Computed values

1. La<sub>6</sub>Lu<sub>3</sub>Ir [P6<sub>3</sub>/mmc]: DFT (r2SCAN) net magnetization 0.0 μB per atom
2. Li2YAlO4 [I-42m]: DFT (r2SCAN) calculated density 3.94 g/cm^3, ΔE vs. competing phases 62 meV per atom, cohesive energy of the solid 5.79 eV per atom
3. Rb<sub>2</sub>SbCl<sub>6</sub> [P4/mmm]: DFT (r2SCAN) calculated density 3.11 g/cm^3, ΔE vs. competing phases -15 meV per atom, cohesive energy of the solid 2.89 eV per atom
4. PbLuCuTe3 [Cmcm]: hybrid DFT (HSE06) computed band gap 0.9 eV
5. Li<sub>2</sub>CrMoO<sub>4</sub> [R-3m]: r2SCAN+U enthalpy of formation -2.2 eV per atom
6. Li<sub>3</sub>MgTaO<sub>5</sub> [P-1]: DFT-PBE calculated density 5.25 g/cm^3, ΔE vs. competing phases 19 meV per atom, cohesive energy of the solid 5.53 eV per atom
7. Ba<sub>2</sub>CdZnO<sub>2</sub>S<sub>2</sub> [I-4m2]: DFT (r2SCAN) enthalpy of formation -1.9 eV per atom
8. HfMnCo<sub>2</sub> [Fm-3m]: DFT (r2SCAN) calculated density 10.59 g/cm^3, cohesive energy of the solid 5.10 eV per atom, density of states at the Fermi level 0.38 per eV per atom
9. Cs<sub>2</sub>MgHgF<sub>6</sub> [Fm-3m]: an optimally tuned hybrid with spin-orbit coupling computed band gap 7.5 eV
10. LiMnCrF<sub>6</sub> [Immm]: DFT-PBE ΔE vs. competing phases 31 meV per atom
11. ScCoH<sub>6</sub> [Fm-3m]: DFT (r2SCAN) enthalpy of formation -0.1 eV per atom
12. La<sub>3</sub>RhAu<sub>4</sub>Zn [Amm2]: DFT (r2SCAN) enthalpy of formation -0.8 eV per atom